First-principles data

r2SCAN run on LaPt2Al2 (space group I4/mmm) finished: mean Bader charge (La) = 1.67 e, mean Bader charge (Pt) = -2.71 e, mean Bader charge (Al) = 1.87 e
r2SCAN+rVV10 run on RbIn2GaI8 (space group P-3) finished: mean Bader charge (Rb) = 0.90 e, mean Bader charge (In) = 1.14 e, mean Bader charge (Ga) = 0.57 e, mean Bader charge (I) = -0.47 e
r2SCAN run on monoclinic Ca3CuAg (space group P21/m) finished: mean Bader charge (Ca) = 1.25 e, mean Bader charge (Cu) = -1.38 e, mean Bader charge (Ag) = -2.35 e
r2SCAN run on monoclinic CaZnF5 (space group C2/c) finished: mean Bader charge (Ca) = 1.72 e, mean Bader charge (Zn) = 1.76 e, mean Bader charge (F) = -0.69 e
r2SCAN+rVV10 run on triclinic C10H8Cl2N2O3S2Sb2 (space group P-1) finished: mean Bader charge (N) = -0.74 e, mean Bader charge (H) = 0.13 e, mean Bader charge (Sb) = 1.74 e, mean Bader charge (C) = 0.14 e, mean Bader charge (O) = -0.89 e, mean Bader charge (S) = -0.19 e
r2SCAN run on orthorhombic SrAu5Sb2 (space group Immm) finished: mean Bader charge (Sr) = 1.51 e, mean Bader charge (Au) = -0.45 e, mean Bader charge (Sb) = 0.36 e
r2SCAN run on monoclinic CsNbO(P2O7) (space group P21/c) finished: mean Bader charge (Cs) = 0.93 e, mean Bader charge (Nb) = 2.89 e, mean Bader charge (P) = 3.88 e, mean Bader charge (O) = -1.45 e
r2SCAN run on rhombohedral SrMgAu2 (space group R-3m) finished: mean Bader charge (Sr) = 1.42 e, mean Bader charge (Mg) = 1.51 e, mean Bader charge (Au) = -1.47 e
r2SCAN run on hexagonal PuGa2 (space group P6/mmm) finished: mean Bader charge (Pu) = 1.33 e, mean Bader charge (Ga) = -0.67 e
r2SCAN+rVV10 run on monoclinic C6H24I2N4O2 (space group P21/c) finished: mean Bader charge (C) = 0.32 e, mean Bader charge (H) = 0.27 e, mean Bader charge (O) = -1.26 e, mean Bader charge (N) = -1.13 e, mean Bader charge (I) = -0.70 e
r2SCAN run on monoclinic Ra2Ti6O11N2 (space group Cm) finished: mean Bader charge (Ra) = 1.67 e, mean Bader charge (Ti) = 2.26 e, mean Bader charge (O) = -1.26 e, mean Bader charge (N) = -1.53 e
r2SCAN run on Rh2IrO6 (space group P42/mnm) finished: mean Bader charge (Rh) = 1.64 e, mean Bader charge (Ir) = 2.02 e, mean Bader charge (O) = -0.88 e